First-principles data

DD-r²SCANH with spin-orbit coupling predicts that zinc-blende MgSe has an offset of the lowest direct gap above the band gap computed with DD-r²SCANH of 0.00 eV.